| crystal | case | theory | shortest Ge_ads–Rh_surf bond distance [Å] |
|---|---|---|---|
| GeCl4/Rh(111), clean surface | coverage 1.01 per nm², reacted: split into Ge (on Rh) and 4 × Cl (on Rh), 4 Ge-Cl bonds opened | vdW-DF2 | 2.45 |